Calculated properties

When La$_2$AlSi (Amm2) is calculated with DFT-r2SCAN, the V/N is 27.6 Å³ per atom.